First-principles data

r2SCAN gives K diffusing by the vacancy mechanism in Ta2C (tantalum hemicarbide) in P-3m1, no. 164 (substituting for Ta, as a complex with a vacant Ta site) (remark: this method missed its lab check) a diffusion activation energy at constant vacancy concentration of 2.02 eV.
RPBE on r²SCAN geometries gives Y diffusing by the vacancy mechanism in OsAl in Pm-3m, no. 221 (substituting for Os, as a complex with a vacant Os site) (remark: the same calculation in r2SCAN missed its lab check; an upper bound) a diffusion activation energy at constant vacancy concentration of 2.44 eV.
r2SCAN gives Li diffusing by the vacancy mechanism in TaB2 (tantalum diboride) in P6/mmm, no. 191 (substituting for Ta, as a complex with a vacant Ta site) (remark: this method missed its lab check; the ideal crystal is unstable in this method) a diffusion activation energy at constant vacancy concentration of 6.17 eV.
r2SCAN predicts that Li diffusing by the vacancy mechanism in HfB2 (hafnium diboride) in P6/mmm, no. 191 (substituting for Hf, as a complex with a vacant Hf site) (remark: this method missed its lab check; may not be converged with the cell's size) has a diffusion activation energy at constant vacancy concentration of 5.51 eV.
optB86b-vdW on r²SCAN geometries gives Rh migration by the vacancy mechanism in RuTi in Pm-3m (starting from Rh on Ti's site and a vacancy of Ti, whose lowest pair has Rh moved to Ru's site) (remark: the same calculation in r2SCAN missed its lab check; an upper bound) a diffusion activation energy at constant vacancy concentration of 2.59 eV.
RPBE on r²SCAN geometries predicts that Ni migration by the vacancy mechanism in NbAl3 in I4/mmm (on Al's site, paired with a vacancy of Al) (remark: the same calculation in r2SCAN missed its lab check) has a diffusion activation energy at constant vacancy concentration of 1.88 eV.
RPBE on r²SCAN geometries gives Mn diffusing by the vacancy mechanism in TaN (tantalum nitride) in P-6m2, no. 187 (substituting for N, as a complex with a vacant N site) (remark: the same calculation in r2SCAN missed its lab check) a diffusion activation energy at constant vacancy concentration of 2.80 eV.
optB86b-vdW on r²SCAN geometries predicts that Ca diffusing by the vacancy mechanism in TiC (titanium carbide) in Fm-3m, no. 225 (substituting for Ti, as a complex with a vacant Ti site) (remark: the same calculation in r2SCAN missed its lab check; an upper bound; a lower path may be missing) has a diffusion activation energy at constant vacancy concentration of 2.88 eV.
RPBE on r²SCAN geometries predicts that Ca diffusing by the vacancy mechanism in NbSi2 (niobium disilicide) in P6_222, no. 180 (substituting for Si, as a complex with a vacant Si site) (remark: the same calculation in r2SCAN missed its lab check) has a diffusion activation energy at constant vacancy concentration of 0.44 eV.
PBEsol on r²SCAN geometries predicts that Pd diffusing by the vacancy mechanism in WSi2 (tungsten disilicide) in I4/mmm, no. 139 (substituting for W, as a complex with a vacant W site) (remark: the same calculation in r2SCAN missed its lab check; may not be converged with the cell's size; an upper bound) has a diffusion activation energy at constant vacancy concentration of 6.41 eV.
r2SCAN predicts that Fe diffusing by the vacancy mechanism in Mo2C (dimolybdenum carbide) in Pbcn, no. 60 (on the Mo site, paired with a V_Mo, axes a < c < b) (remark: this method missed its lab check) has a diffusion activation energy at constant vacancy concentration of 2.42 eV.
r2SCAN predicts that Pt diffusing by the vacancy mechanism in MoP (molybdenum phosphide) in P-6m2, no. 187 (substituting for P, as a complex with a vacant P site) (remark: this method missed its lab check) has a diffusion activation energy at constant vacancy concentration of 1.55 eV.
RPBE on r²SCAN geometries predicts that Ni diffusing by the vacancy mechanism in RhAl (rhodium aluminide) in Pm-3m, no. 221 (substituting for Rh, as a complex with a vacant Rh site) (remark: the same calculation in r2SCAN missed its lab check; an upper bound) has a diffusion activation energy at constant vacancy concentration of 3.05 eV.
r2SCAN gives Cd diffusing by the vacancy mechanism in Ti2AlN in P6_3/mmc, no. 194 (substituting for Al, as a complex with a vacant Al site) (remark: this method missed its lab check) a diffusion activation energy at constant vacancy concentration of 0.69 eV.
r2SCAN gives Ni diffusing by the vacancy mechanism in MoC (molybdenum monocarbide) in P-6m2, no. 187 (substituting for C, as a complex with a vacant C site) (remark: this method missed its lab check) a diffusion activation energy at constant vacancy concentration of 1.73 eV.
optB86b-vdW on r²SCAN geometries gives Li diffusing by the vacancy mechanism in Mo3Al in Pm-3n, no. 223 (substituting for Mo, as a complex with a vacant Mo site) (remark: the same calculation in r2SCAN missed its lab check; an upper bound) a diffusion activation energy at constant vacancy concentration of 2.54 eV.
optB86b-vdW on r²SCAN geometries predicts that Ca diffusing by the vacancy mechanism in TiN (titanium nitride) in Fm-3m, no. 225 (substituting for Ti, as a complex with a vacant Ti site) (remark: the same calculation in r2SCAN missed its lab check) has a diffusion activation energy at constant vacancy concentration of 3.71 eV.
optB86b-vdW on r²SCAN geometries predicts that Cd diffusing by the vacancy mechanism in IrAl in Pm-3m, no. 221 (substituting for Al, as a complex with a vacant Al site) (remark: the same calculation in r2SCAN missed its lab check) has a diffusion activation energy at constant vacancy concentration of 2.23 eV.
RPBE on r²SCAN geometries gives Sb diffusing by the vacancy mechanism in RuSi (ruthenium monosilicide) in Pm-3m, no. 221 (Sb substituting for Ru together with an Ru vacancy as the initial state, whose lowest-energy solute-vacancy complex places Sb on an Si site) (remark: the same calculation in r2SCAN missed its lab check; may not be converged with the cell's size; an upper bound) a diffusion activation energy at constant vacancy concentration of 2.31 eV.
PBEsol on r²SCAN geometries predicts that Nb migration by the vacancy mechanism in MoN in Pnma (on Mo's site, paired with a vacancy of Mo, axes b < c < a) (remark: the same calculation in r2SCAN missed its lab check; the perfect host can distort, which makes this less sure) has a diffusion activation energy at constant vacancy concentration of 3.11 eV.
RPBE on r²SCAN geometries gives Sn diffusing by the vacancy mechanism in IrO2 (iridium oxide) in P4_2/mnm, no. 136 (substituting for Ir, as a complex with a vacant Ir site) (remark: the same calculation in r2SCAN missed its lab check; a structure wasn't relaxed in its final electronic state) a diffusion activation energy at constant vacancy concentration of 4.08 eV.
r2SCAN predicts that Ru diffusing by the vacancy mechanism in NiSi2 (nickel disilicide) in Fm-3m, no. 225 (substituting for Ni, as a complex with a vacant Ni site) (remark: this method missed its lab check; an upper bound) has a diffusion activation energy at constant vacancy concentration of 4.22 eV.
optB86b-vdW on r²SCAN geometries predicts that Be diffusing by the vacancy mechanism in TiTaN2 in I4_1/amd, no. 141 (ordered compound, not a random alloy, X_N–V_N pair (X = migrating atom)) (remark: the same calculation in r2SCAN missed its lab check) has a diffusion activation energy at constant vacancy concentration of 1.99 eV.
PBEsol on r²SCAN geometries gives W migration by the vacancy mechanism in ZrSi2 in Cmcm (on Zr's site, paired with a vacancy of Zr, axes c < a < b) (remark: the same calculation in r2SCAN missed its lab check; an upper bound) a diffusion activation energy at constant vacancy concentration of 4.59 eV.
RPBE on r²SCAN geometries predicts that Sb migration by the vacancy mechanism in NbN in P-6m2 (on N's site, paired with a vacancy of N) (remark: the same calculation in r2SCAN missed its lab check; a structure wasn't relaxed in its final electronic state) has a diffusion activation energy at constant vacancy concentration of 3.35 eV.
r2SCAN gives Be diffusing by the vacancy mechanism in Ti2AlC in P6_3/mmc, no. 194 (substituting for Al, as a complex with a vacant Al site) (remark: this method missed its lab check) a diffusion activation energy at constant vacancy concentration of 0.83 eV.
optB86b-vdW on r²SCAN geometries gives Pt diffusing by the vacancy mechanism in WC (tungsten carbide) in P-6m2, no. 187 (substituting for C, as a complex with a vacant C site) (remark: the same calculation in r2SCAN missed its lab check; an upper bound) a diffusion activation energy at constant vacancy concentration of 2.82 eV.
RPBE on r²SCAN geometries predicts that Cd diffusing by the vacancy mechanism in TiAl3 (titanium trialuminide) in I4/mmm, no. 139 (substituting for Al, as a complex with a vacant Al site) (remark: the same calculation in r2SCAN missed its lab check; an upper bound) has a diffusion activation energy at constant vacancy concentration of 0.69 eV.
RPBE on r²SCAN geometries gives Cr diffusing by the vacancy mechanism in TiSi (titanium monosilicide) in Pnma, no. 62 (on the Ti site, paired with a V_Ti, axes b < c < a) (remark: the same calculation in r2SCAN missed its lab check) a diffusion activation energy at constant vacancy concentration of 2.74 eV.
PBEsol on r²SCAN geometries predicts that Ta diffusing by the vacancy mechanism in Nb4N3 in I4/mmm, no. 139 (substituting for Nb, as a complex with a vacant Nb site) (remark: the same calculation in r2SCAN missed its lab check) has a diffusion activation energy at constant vacancy concentration of 3.37 eV.
r2SCAN gives Zr diffusing by the vacancy mechanism in Al3Sc (scandium trialuminide) in Pm-3m, no. 221 (Zr substituting for Al together with an Al vacancy as the initial state, whose lowest-energy solute-vacancy complex places Zr on an Sc site) (remark: this method missed its lab check; an upper bound) a diffusion activation energy at constant vacancy concentration of 1.07 eV.
PBEsol on r²SCAN geometries gives Ta diffusing by the vacancy mechanism in TiB2 (titanium diboride) in P6/mmm, no. 191 (substituting for Ti, as a complex with a vacant Ti site) (remark: the same calculation in r2SCAN missed its lab check; may not be converged with the cell's size) a diffusion activation energy at constant vacancy concentration of 7.49 eV.